Calculated properties

* Mg/Ti(0001) (single adatom): GGA-PBEsol (remark: the program warned about an electronic state) minimum adatom–Ti distance in the ground-state adsorption geometry 2.54 Å, Δz from the clean surface's topmost atom, at the most stable binding site 2.20 Å, adatom local spin magnetic moment, magnitude, by Hirshfeld analysis at the energetically most favorable site 0.00 Bohr magnetons